Simulation summary

Within r²SCAN+rVV10, Cu2HgAl2Te5 (C2221) is found to have a magnetic moment of 0.00 μB/atom.
Within r2SCAN, CaEu2Ag2 (#65) is found to have a magnetic moment of 0.00 μB/atom.
Within r2SCAN, Ni3P2 (#139) is found to have a magnetic moment of 0.00 μB/atom.
RaIr2P2 (#154) was studied in r2SCAN, where its magnetic moment equals 0.00 μB/atom.
BiNb3O10 (#2) was studied in r2SCAN, where its magnetic moment equals 0.00 μB/atom.
Within r2SCAN, Mg2P7Br (P-31m) is found to have a magnetic moment of 0.00 μB/atom.
Within r2SCAN, Mg8TiHg7 (#123) is found to have a magnetic moment of 0.00 μB/atom.
Within r²SCAN+rVV10, CuIn5Se4S4 (#216) is found to have a magnetic moment of 0.00 μB/atom.
KSr2Ni5Ge5 (#129) was studied in PBEsol, where its magnetic moment equals 0.00 μB/atom.
Within r2SCAN, In4(P2O7)3 (#5) is found to have a magnetic moment of 0.00 μB/atom.
K2Sn2O3 (#134) was studied in r2SCAN, where its magnetic moment equals 0.00 μB/atom.
Within r2SCAN, RbNaLu2O4 (#187) is found to have a magnetic moment of 0.00 μB/atom.
LaInS3 (#62) was studied in r2SCAN, where its magnetic moment equals 0.00 μB/atom.
Within r2SCAN, LaMoO5 (#14) is found to have a magnetic moment of 0.00 μB/atom.
Within r2SCAN, LaMgPd2Al (P4/nmm) is found to have a magnetic moment of 0.00 μB/atom.
InGaS3 (#160) was studied in r²SCAN+rVV10, where its magnetic moment equals 0.00 μB/atom.
Within r²SCAN+D4, Bi3Sb2I5F10 (#2) is found to have a magnetic moment of 0.00 μB/atom.
K3Cu3P2 (#166) was studied in r²SCAN+rVV10, where its magnetic moment equals 0.00 μB/atom.
Within r2SCAN, La3AlTiS7 (#173) (remark: the magnetic order is undecided) is found to have a magnetic moment of 0.17 μB/atom.
Li3Ba4ZrSi4 (#111) was studied in r²SCAN+rVV10, where its magnetic moment equals 0.00 μB/atom.
Sr3La3Sc3Ge2SiO18 (#143) was studied in r2SCAN, where its magnetic moment equals 0.00 μB/atom.
Within r2SCAN, Zr4N2H (#12) is found to have a magnetic moment of 0.00 μB/atom.
AgTh2Nb3O12 (C2/c) was studied in r2SCAN, where its magnetic moment equals 0.00 μB/atom.
NaFe4Ge2 (#136) was studied in r2SCAN (remark: the magnetic order is undecided), where its magnetic moment equals 0.00 μB/atom.
MgCd2BeS4 (#7) was studied in r²SCAN+rVV10, where its magnetic moment equals 0.00 μB/atom.
Hf2Te (#12) was studied in r2SCAN, where its magnetic moment equals 0.00 μB/atom.
ZnNiP2S6 (#5) was studied in r²SCAN+rVV10, where its magnetic moment equals 0.00 μB/atom.
Na2Ir2O7 (I41md) was studied in r2SCAN (remark: the magnetic order is undecided), where its magnetic moment equals 0.00 μB/atom.
YGeTe (P-3m1) was studied in r²SCAN+D4, where its magnetic moment equals 0.00 μB/atom.
Within r2SCAN, La7PmBi7O29(IO3) (#1) (remark: 4f moments left out) is found to have a magnetic moment of 0.00 μB/atom.
Within r²SCAN+D4, Ge3I4Br2 (P21/c) is found to have a magnetic moment of 0.00 μB/atom.
BaSc5Ru4 (#129) was studied in r2SCAN (remark: the magnetic order is undecided), where its magnetic moment equals 0.02 μB/atom.